Calculated properties

When tetragonal As2LiSrZn in No. 119 is calculated with PET-MAD-S 1.6 (machine-learned potential), the average volume per atom is 20.7 A^3/atom.
We ran r2SCAN on tetragonal CuMoPd2 in No. 139 and found that its enthalpy of formation is 0.07 eV per atom.
We ran r²SCAN0 on Cd3Mg2Se5 in Imm2 and found that its computed electronic band gap is 3.08 eV.
We ran HSE06 on cubic CoMn2Sn in No. 216 and found that its computed electronic band gap is 0.00 eV.
We ran SevenNet-0 (machine-learned potential) on trigonal AlCuNiTi in No. 164 and found that its elastic stiffness coefficient c44 is 24.72 GPa, its VRH Poisson's ratio is 0.396, its polycrystalline longitudinal sound velocity is 5.737 km/s, its transverse acoustic velocity vT in polycrystalline form is 2.382 km/s and its elastic Debye temperature θD is 334.7 K.
When Li2PdBr6 in R-3 is calculated with HSE12, the computed electronic band gap is 2.05 eV.
When PdIn in Cmcm is calculated with PBEsol, the average volume per atom is 19.8 A^3/atom.
We ran r2SCAN on monoclinic Mo2Nb2TaW6 in No. 8 (biaxially strained by -3% in the (100) plane) and found that its computed electronic band gap is 0.00 eV.
When LiReO4 in I41cd is calculated with PBEsol (remark: without LO-TO splitting), the highest Γ-point phonon frequency is 1008 cm⁻¹.
When tetragonal IrMoNb2 in No. 123 is calculated with PBEsol (remark: without LO-TO splitting), the highest Γ-point phonon frequency is 233 cm⁻¹.
When tetragonal Al2AsGaSb2 in No. 107 is calculated with PBEsol, the computed electronic band gap is 0.00 eV.
We ran r²SCAN+rVV10 on rhombohedral CrP2Se6 in No. 146 (biaxially strained by +3% in the (0001) plane) and found that its net magnetic moment μ is 0.22 Bohr magnetons per atom.
We ran r2SCAN on monoclinic MgSb4Sr4Zn in No. 8 (biaxially strained by +0.75% in the (001) plane) and found that its average volume per atom is 33.6 A^3/atom.
When monoclinic GePb3SSe2Te in No. 12 is calculated with SOGGA (remark: doubtful: it includes the strain energy of another functional's geometry), the enthalpy of formation is -0.35 eV per atom.
When NiAs-type TiTe in P63/mmc is calculated with HSE06 (remark: without LO-TO splitting), the highest Γ-point phonon frequency is 259 cm⁻¹.
We ran r²SCAN+rVV10 on monoclinic S5SeV2Zr in No. 8 and found that its mean bond length between the V site and its 6 nearest neighbours is 2.411 Å.